[LDA] trigonal Ca₃Mg₂Au₃ [P3̄1m, #162], neutral Ca vacancy (VCa), 48-atom cell: electronic density of states near the Fermi level (within about 0.4 eV) = 0.526 states/eV per atom
[mBEEF] BaCa2Mg2Sn2 [R-3m], (10-11) surface, 4.3 Å film: computed bandgap = 0.00 eV